{"formula": "amorphous In-Ga oxide (In:Ga = 3:1)", "case": "O atom (neighbours Ga at 1.82 Å (which has 4 O), In at 2.06 Å (5 O), In at 2.22 Å (6 O)), defect-free, quenched sample 4, 1 eV broadening, energy scale calibrated to ZnO's measured peak", "xc": "r2SCAN with a full core hole", "remark": "not checked against measurements; a learned potential made the glass", "peak cross-section of the O K-edge absorption (1st of 5 peaks) [Mb]": 1.04, "peak cross-section of the O K-edge absorption (2nd of 5 peaks) [Mb]": 0.67, "peak cross-section of the O K-edge absorption (3rd of 5 peaks) [Mb]": 0.61, "peak cross-section of the O K-edge absorption (4th of 5 peaks) [Mb]": 0.59, "peak cross-section of the O K-edge absorption (5th of 5 peaks) [Mb]": 0.44}
{"formula": "amorphous phase of In-Ga-Zn-O with 3:1:1 cation stoichiometry", "case": "O atom (neighbours Zn at 1.92 Å (which has 4 O), Zn at 1.94 Å (4 O), Zn at 1.96 Å (4 O), In at 2.17 Å (6 O); 2.98 Å from the defect) at an O vacancy (charge 0; the missing O was bonded to 2 In and 2 Zn; nearest metals In at 1.7 Å, Zn at 2.1 Å, In at 2.2 Å, Zn at 2.6 Å and Ga at 3.2 Å), convolved with a 1 eV broadening function, energies calibrated on the observed peak of ZnO", "xc": "LAK with a full core hole on r2SCAN geometries", "remark": "not checked against measurements; a learned potential made the glass", "peak cross-section of the O K-edge absorption (1st of 2 peaks) [Mb]": 1.10, "peak cross-section of the O K-edge absorption (2nd of 2 peaks) [Mb]": 0.41}
{"formula": "amorphous phase of In-Ga-Zn-O with 4:1:1 cation stoichiometry", "case": "O atom (of a hydroxyl; neighbours In at 2.11 Å (which has 5 O), In at 2.15 Å (5 O); H at 0.990 Å; 0.99 Å from the defect) at interstitial H (charge +1; as a hydroxyl; nearest metals In at 2.6 Å, In at 2.6 Å, In at 2.7 Å, In at 3.2 Å and In at 3.5 Å), convolved with a 1 eV broadening function, energies calibrated on the observed peak of ZnO", "xc": "r2SCAN with a full core hole", "remark": "not checked against measurements; a learned potential made the glass; the structure isn't a minimum in HSE06", "peak cross-section of the O K-edge absorption (1st of 2 peaks) [Mb]": 1.38, "peak cross-section of the O K-edge absorption (2nd of 2 peaks) [Mb]": 0.41}
{"formula": "amorphous Ga2O3", "case": "O atom (neighbours Ga at 1.94 Å (which has 5 O), Ga at 1.97 Å (4 O), Ga at 2.03 Å (6 O), Ga at 2.06 Å (5 O)), defect-free, quenched sample 2, 1 eV broadening, energy scale calibrated to ZnO's measured peak", "xc": "LAK with a full core hole on r2SCAN geometries", "remark": "not checked against measurements; a learned potential made the glass", "peak cross-section of the O K-edge absorption (1st of 2 peaks) [Mb]": 1.47, "peak cross-section of the O K-edge absorption (2nd of 2 peaks) [Mb]": 0.75}
{"formula": "amorphous phase of In-Ga-Zn-O with 5:1:6 cation stoichiometry", "case": "O atom (neighbours In at 2.06 Å (which has 4 O), Zn at 2.10 Å (4 O), In at 2.19 Å (6 O), In at 2.32 Å (5 O)), pristine, quenched model 4, 1 eV broadening, energies calibrated against the measured ZnO peak", "xc": "r2SCAN with a full core hole", "remark": "not checked against measurements; a learned potential made the glass", "peak cross-section of the O K-edge absorption (1st of 2 peaks) [Mb]": 0.83, "peak cross-section of the O K-edge absorption (2nd of 2 peaks) [Mb]": 0.85}
{"formula": "amorphous In-Ga-Zn oxide (In:Ga:Zn = 1:1:4)", "case": "O atom (neighbours Zn at 1.91 Å (which has 3 O), Zn at 1.96 Å (4 O), Zn at 1.98 Å (4 O), Zn at 2.02 Å (4 O); 2.9 Å from the defect) at an O vacancy (charge +2; the missing O was bonded to 1 In, 1 Ga and 1 Zn; nearest metals In at 2.2 Å, Zn at 2.3 Å, Ga at 2.8 Å, Zn at 3.1 Å and Zn at 3.4 Å), 1 eV broadening, energy scale calibrated to ZnO's measured peak", "xc": "r2SCAN with half a core hole", "remark": "not checked against measurements; a learned potential made the glass", "peak cross-section of the O K-edge absorption (the only peak) [Mb]": 1.32}
{"formula": "amorphous phase of InGaZnO₄ (3 K/ps quench)", "case": "O atom (of a hydroxyl; neighbours In at 2.12 Å (which has 6 O), In at 2.14 Å (6 O); H at 0.980 Å; 0.98 Å from the defect) at interstitial H (charge +1; as a hydroxyl; nearest metals Ga at 2.5 Å, Ga at 2.5 Å, In at 2.7 Å, In at 2.7 Å and In at 3.0 Å), convolved with a 1 eV broadening function, energies calibrated on the observed peak of ZnO", "xc": "LAK with a full core hole on r2SCAN geometries", "remark": "not checked against measurements; a learned potential made the glass", "peak cross-section of the O K-edge absorption (1st of 2 peaks) [Mb]": 1.15, "peak cross-section of the O K-edge absorption (2nd of 2 peaks) [Mb]": 1.09}
{"formula": "amorphous In-Zn mixed oxide with a molar In-to-Zn ratio of 1:1", "case": "mean spectrum of 32 random O atoms, non-defective, convolved with a 1 eV broadening function, energies calibrated using the peak observed for ZnO", "xc": "r2SCAN with half a core hole", "remark": "not checked against measurements; a learned potential made the glass", "peak cross-section of the O K-edge absorption (1st of 2 peaks) [Mb]": 0.91, "peak cross-section of the O K-edge absorption (2nd of 2 peaks) [Mb]": 0.94}
{"formula": "amorphous phase of In-Ga-Zn-O with 3:1:2 cation stoichiometry", "case": "O atom (neighbours Ga at 1.85 Å (which has 4 O), In at 2.11 Å (5 O), In at 2.13 Å (6 O)), pristine, quenched model 4, 1 eV broadening, energies calibrated against the measured ZnO peak", "xc": "r2SCAN with half a core hole", "remark": "not checked against measurements; a learned potential made the glass", "peak cross-section of the O K-edge absorption (1st of 2 peaks) [Mb]": 0.76, "peak cross-section of the O K-edge absorption (2nd of 2 peaks) [Mb]": 1.44}
{"formula": "amorphous In-Ga-Zn oxide (In:Ga:Zn = 2:1:1)", "case": "O atom (neighbours Ga at 1.96 Å (which has 4 O), In at 2.12 Å (5 O), Zn at 2.13 Å (4 O), In at 2.16 Å (5 O)), defect-free, quenched sample 2, 1 eV broadening, energy scale calibrated to ZnO's measured peak", "xc": "LAK with a full core hole on r2SCAN geometries", "remark": "not checked against measurements; a learned potential made the glass", "peak cross-section of the O K-edge absorption (1st of 3 peaks) [Mb]": 0.82, "peak cross-section of the O K-edge absorption (2nd of 3 peaks) [Mb]": 0.98, "peak cross-section of the O K-edge absorption (3rd of 3 peaks) [Mb]": 0.39}
{"formula": "amorphous phase of In-Ga-Zn-O with 2:2:1 cation stoichiometry", "case": "O atom (neighbours Zn at 1.89 Å (which has 4 O), In at 2.05 Å (5 O), In at 2.07 Å (6 O)), pristine, quenched model 2, 1 eV broadening, energies calibrated against the measured ZnO peak", "xc": "r2SCAN with half a core hole", "remark": "not checked against measurements; a learned potential made the glass", "peak cross-section of the O K-edge absorption (1st of 4 peaks) [Mb]": 0.58, "peak cross-section of the O K-edge absorption (2nd of 4 peaks) [Mb]": 0.95, "peak cross-section of the O K-edge absorption (3rd of 4 peaks) [Mb]": 0.95, "peak cross-section of the O K-edge absorption (4th of 4 peaks) [Mb]": 0.70}
{"formula": "amorphous In-Ga oxide (In:Ga = 1:1)", "case": "O atom (neighbours Ga at 1.84 Å (which has 4 O), In at 2.08 Å (6 O), In at 2.10 Å (5 O); 2.47 Å from the defect) at an O vacancy (charge 0; the missing O was bonded to 3 In and 1 Ga; nearest metals Ga at 1.7 Å, In at 2.0 Å, In at 2.5 Å, In at 2.7 Å and In at 3.2 Å), 1 eV broadening, energy scale calibrated to ZnO's measured peak", "xc": "r2SCAN with half a core hole", "remark": "not checked against measurements; a learned potential made the glass; it may ionize in a larger cell", "peak cross-section of the O K-edge absorption (1st of 2 peaks) [Mb]": 0.85, "peak cross-section of the O K-edge absorption (2nd of 2 peaks) [Mb]": 1.24}
{"formula": "amorphous In-Ga-Zn oxide (In:Ga:Zn = 5:1:3)", "case": "O atom (neighbours Zn at 1.96 Å (which has 4 O), In at 2.04 Å (5 O), In at 2.15 Å (5 O), In at 2.41 Å (6 O)), defect-free, quenched sample 4, 1 eV broadening, energy scale calibrated to ZnO's measured peak", "xc": "r2SCAN with half a core hole", "remark": "not checked against measurements; a learned potential made the glass", "peak cross-section of the O K-edge absorption (1st of 2 peaks) [Mb]": 0.92, "peak cross-section of the O K-edge absorption (2nd of 2 peaks) [Mb]": 1.02}
{"formula": "amorphous In-Ga-Zn oxide (In:Ga:Zn = 10:1:1)", "case": "O atom (neighbours In at 2.10 Å (which has 5 O), In at 2.10 Å (5 O), In at 2.19 Å (6 O)), defect-free, quenched sample 2, 1 eV broadening, energy scale calibrated to ZnO's measured peak", "xc": "r2SCAN with a full core hole", "remark": "not checked against measurements; a learned potential made the glass", "peak cross-section of the O K-edge absorption (1st of 4 peaks) [Mb]": 0.84, "peak cross-section of the O K-edge absorption (2nd of 4 peaks) [Mb]": 0.78, "peak cross-section of the O K-edge absorption (3rd of 4 peaks) [Mb]": 0.93, "peak cross-section of the O K-edge absorption (4th of 4 peaks) [Mb]": 0.31}
{"formula": "amorphous In-Ga-Zn oxide (In:Ga:Zn = 1:3:2)", "case": "O atom (neighbours Ga at 1.87 Å (which has 4 O), In at 2.08 Å (5 O), In at 2.48 Å (6 O)), defect-free, quenched sample 1, 1 eV broadening, energy scale calibrated to ZnO's measured peak", "xc": "LAK with a full core hole on r2SCAN geometries", "remark": "not checked against measurements; a learned potential made the glass", "peak cross-section of the O K-edge absorption (1st of 2 peaks) [Mb]": 1.01, "peak cross-section of the O K-edge absorption (2nd of 2 peaks) [Mb]": 0.63}
{"formula": "amorphous phase of In-Ga-Zn-O with 1:1:2 cation stoichiometry", "case": "O atom (neighbours Zn at 1.93 Å (which has 4 O), Zn at 2.01 Å (4 O), Zn at 2.03 Å (4 O), In at 2.11 Å (5 O)), pristine, quenched model 2, 1 eV broadening, energies calibrated against the measured ZnO peak", "xc": "r2SCAN with a full core hole", "remark": "not checked against measurements; a learned potential made the glass", "peak cross-section of the O K-edge absorption (1st of 4 peaks) [Mb]": 1.17, "peak cross-section of the O K-edge absorption (2nd of 4 peaks) [Mb]": 0.86, "peak cross-section of the O K-edge absorption (3rd of 4 peaks) [Mb]": 0.45, "peak cross-section of the O K-edge absorption (4th of 4 peaks) [Mb]": 0.44}
{"formula": "a-In₂O₃", "case": "O atom (neighbours In at 2.08 Å (which has 5 O), In at 2.11 Å (5 O), In at 2.19 Å (6 O)), pristine, quenched model 2, 1 eV broadening, energies calibrated against the measured ZnO peak", "xc": "r2SCAN with half a core hole", "remark": "not checked against measurements; a learned potential made the glass", "peak cross-section of the O K-edge absorption (1st of 4 peaks) [Mb]": 1.03, "peak cross-section of the O K-edge absorption (2nd of 4 peaks) [Mb]": 0.81, "peak cross-section of the O K-edge absorption (3rd of 4 peaks) [Mb]": 0.72, "peak cross-section of the O K-edge absorption (4th of 4 peaks) [Mb]": 0.47}
{"formula": "amorphous In-Ga-Zn oxide (In:Ga:Zn = 1:3:6)", "case": "O atom (neighbours Ga at 1.84 Å (which has 4 O), Zn at 1.89 Å (3 O), In at 2.06 Å (5 O); 2.56 Å from the defect) at an O vacancy (charge +2; the missing O was bonded to 1 In and 3 Zn; nearest metals Zn at 2.2 Å, In at 2.4 Å, Zn at 2.8 Å, Ga at 3.0 Å and Zn at 3.0 Å), 1 eV broadening, energy scale calibrated to ZnO's measured peak", "xc": "r2SCAN with half a core hole", "remark": "not checked against measurements; a learned potential made the glass", "peak cross-section of the O K-edge absorption (1st of 4 peaks) [Mb]": 1.02, "peak cross-section of the O K-edge absorption (2nd of 4 peaks) [Mb]": 1.12, "peak cross-section of the O K-edge absorption (3rd of 4 peaks) [Mb]": 0.72, "peak cross-section of the O K-edge absorption (4th of 4 peaks) [Mb]": 0.63}
{"formula": "amorphous In-Ga-Zn oxide (In:Ga:Zn = 4:2:3)", "case": "O atom (neighbours Zn at 2.04 Å (which has 4 O), In at 2.16 Å (5 O), In at 2.25 Å (5 O), In at 2.27 Å (6 O); 2.88 Å from the defect) at an O vacancy (charge 0; the missing O was bonded to 2 In and 2 Ga; nearest metals Ga at 1.5 Å, Ga at 1.9 Å, In at 2.4 Å, In at 2.5 Å and Zn at 3.5 Å), 1 eV broadening, energy scale calibrated to ZnO's measured peak", "xc": "r2SCAN with a full core hole", "remark": "not checked against measurements; a learned potential made the glass; it may ionize in a larger cell", "peak cross-section of the O K-edge absorption (1st of 2 peaks) [Mb]": 1.20, "peak cross-section of the O K-edge absorption (2nd of 2 peaks) [Mb]": 0.64}
{"formula": "amorphous phase of In-Ga-Zn-O with 2:1:2 cation stoichiometry", "case": "O atom (neighbours In at 2.07 Å (which has 5 O), Zn at 2.08 Å (4 O), In at 2.11 Å (6 O), In at 2.18 Å (6 O)), pristine, quenched model 4, 1 eV broadening, energies calibrated against the measured ZnO peak", "xc": "r2SCAN with half a core hole", "remark": "not checked against measurements; a learned potential made the glass", "peak cross-section of the O K-edge absorption (1st of 2 peaks) [Mb]": 1.01, "peak cross-section of the O K-edge absorption (2nd of 2 peaks) [Mb]": 1.14}
{"formula": "amorphous phase of In-Ga-Zn-O with 1:2:1 cation stoichiometry", "case": "O atom (neighbours Ga at 1.88 Å (which has 4 O), Zn at 2.01 Å (4 O), In at 2.16 Å (5 O), In at 2.49 Å (7 O)), pristine, quenched model 2, 1 eV broadening, energies calibrated against the measured ZnO peak", "xc": "r2SCAN with a full core hole", "remark": "not checked against measurements; a learned potential made the glass", "peak cross-section of the O K-edge absorption (1st of 2 peaks) [Mb]": 1.29, "peak cross-section of the O K-edge absorption (2nd of 2 peaks) [Mb]": 0.33}
{"formula": "amorphous In-Zn mixed oxide with a molar In-to-Zn ratio of 1:3", "case": "O atom (neighbours Zn at 1.94 Å (which has 4 O), Zn at 1.96 Å (3 O), Zn at 2.16 Å (5 O), In at 2.27 Å (6 O); 2.52 Å from the defect) at an O vacancy (charge +2; the missing O was bonded to 1 In and 3 Zn; nearest metals Zn at 2.1 Å, In at 2.2 Å, Zn at 2.3 Å, Zn at 2.4 Å and In at 3.4 Å), convolved with a 1 eV broadening function, energies calibrated on the observed peak of ZnO", "xc": "LAK with a full core hole on r2SCAN geometries", "remark": "not checked against measurements; a learned potential made the glass; includes a lasting rearrangement of the glass", "peak cross-section of the O K-edge absorption (1st of 4 peaks) [Mb]": 1.12, "peak cross-section of the O K-edge absorption (2nd of 4 peaks) [Mb]": 0.74, "peak cross-section of the O K-edge absorption (3rd of 4 peaks) [Mb]": 0.70, "peak cross-section of the O K-edge absorption (4th of 4 peaks) [Mb]": 0.42}